DFT results

Calculations on Fr3InSb2 (space group Ibam) with r2SCAN+rVV10 yield a calculated minimum direct energy gap of 0.55 eV, a calculated band gap including spin-orbit coupling of 0.48 eV and a calculated min. direct gap (incl. SOC) of 0.56 eV.